Simulation summary

Compound	Space group	Functional	Energy of formation [eV per atom]	experiment
yttrium platinum bismuth antimonide (Y$_{2}$PtBiSb)	P-6m2	r2SCAN+D4	-1.14	-
Mo2CoSn	P3	r2SCAN meta-GGA	0.08	-
CuIr2O5	P63/mmc	r2SCAN meta-GGA	-0.61	-
Ni3GeS5	P21/m	r2SCAN+rVV10	-0.47	-
rock-salt calcium telluride	Fm-3m	r2SCAN meta-GGA	-1.93	formation enthalpy -63 kcal/mol
anti-NiAs-type niobium mononitride	-	r2SCAN meta-GGA	-1.31	NbN (phase not stated): formation enthalpy -59 kcal/mol (298 K)
larnite (C2S)	-	r2SCAN meta-GGA	-3.31	formation enthalpy -2307 kJ/mol (β (larnite), 298 K)
iron nickel silicide (Fe$_{3}$Ni$_{2}$Si$_{3}$)	P6$_{3}$/mcm	r2SCAN meta-GGA	-0.34	-